Computed values

With PBE+D3, we obtain for monoclinic BiNa6SbO8 in P2 (remark: doubtful: it includes the strain energy of another functional's geometry) an energy of mixing from Na3BiO4 and Na3SbO4 in the P2/c structure of 0.594 meV/atom.